Calculated properties

NiCp2 adsorbed on Ru(0001), with a quarter layer of O in hcp hollows (2×2), molecular adsorbate, areal density 0.99 nm⁻² by r2SCAN+rVV10 (remark: partly dissociated, with a bond stretched by over 18%) -> minimum Ni-Ru distance between adsorbate Ni and surface Ru 2.44 angstrom, largest change in Ni-C bond length on adsorption 1.665 angstrom, maximum change in C–C bond length upon adsorption 0.067 angstrom, largest change in C-H bond length on adsorption 0.012 angstrom